DFT results

When Mo on the Sn site in pyrite-type SnO2 (Pa-3, cubic) (Mo doping level: 12.5%) is calculated with AM05 (remark: doubtful: the moment doesn't fit the electron count, so bands are partly filled on this k-mesh), the total spin moment per cell is 1.531 μ_B and the maximum site-projected spin moment is 1.076 μ_B. We ran DFT (LDA) on Cd on the In site in Cs2InCl5 (I4mm, tetragonal) (1/4 substitution) (remark: doubtful) and found that its total spin moment per cell is 0.499 μ_B and its maximum site-projected spin moment is 0.072 μ_B.